Computed values

With DFT (PBE), we obtain for Cs4HfSnI12 (space group R-3m) a cell volume per atom of 48.3 Å³ per atom.